First-principles data

crystal, space group, functional, mass per unit volume [g/cc], energy above the lowest-energy combination of other phases [meV atom⁻¹], atomization energy per atom [eV atom⁻¹]
tetragonal ZnCs₂O₂, I4/mmm, r2SCAN+rVV10, 4.64, 49, 3.23